- α-cristobalite SiO2(101) slab bearing 4.9 single silanols (≡Si-OH) per square nanometer of surface, band of the Si-O stretch of OH bonded to Si (mixed with the bend of OH bonded to Si; motion of the slab's own bonds; one mode per cell) at the reacting site after the step O-MoOCl3* + H2S → O-MoOCl2(SH)* + HCl (earlier: MoOCl4 binds at O-H and loses Cl as HCl), cell area 1.6 nm²: DFT-PBEsol (remark: not checked against measurements; the product may have lower forms; rough, from few k-points) infrared intensity (per cell, summed over both in-plane directions) 16 km/mol